Br4Cl2Rb2Zr in C2/m, +1% uniaxial strain along [010] by r2SCAN => mean electronic relative permittivity 3.138, long-wavelength refractive index (mean over directions) 1.771